| compound | system | method | remark | average cation–Cl bond length for surface Cl coordinated to 1 cation [angstrom] | average partial charge (Bader) on surface Cl attached to 1 cation [e] | mean cation–O bond length for 2-coordinate O at the surface [angstrom] | average q_Bader of surface O bound to 2 cations [e] | mean cation–O bond length for 3-coordinate O at the surface [angstrom] | average q_Bader of surface O bound to 3 cations [e] |
|---|---|---|---|---|---|---|---|---|---|
| unsupported (111) nanosheet comprising 5 cationic layers of m-HfO₂ (P21/c) | 1 HCl(ads) per side per cell, cell area 49 Å² | r²SCAN+rVV10 | not checked against measurements | 2.48 | -0.68 | 2.01 | -1.27 | 2.12 | -1.31 |